Simulation summary

With optPBE-vdW, we obtain for Hf2CuAs4 (P-4m2, tetragonal) a mean density of states in a window of roughly ±0.4 eV centred on E_F of 0.232 states/eV per atom. As measured, Mn4N (Pm-3m) has an ordered moment of 3.85 μB (ε, for Mn, 77 K, Mn I site, neutron diffraction). Calculations on antiperovskite Mn4N (Pm-3m, cubic) with r2SCAN yield a mean density of states in a window of roughly ±0.4 eV centred on E_F of 0.785 states/eV per atom, a spin polarisation in the vicinity of the Fermi level of -49.32 % and a largest on-site spin moment of 3.959 μ_B. Calculations on W substituting for Ta (W_Ta) (site 1 of 3) in TiTa3Nb2C3 (P3m1, trigonal) (1 in 12) with HSE06 yield a mean density of states in a window of roughly ±0.4 eV centred on E_F of 0.317 states/eV per atom. Calculations on Y2PtSi3 (P6/mmm, hexagonal) with AM05 yield a mean density of states in a window of roughly ±0.4 eV centred on E_F of 0.336 states/eV per atom.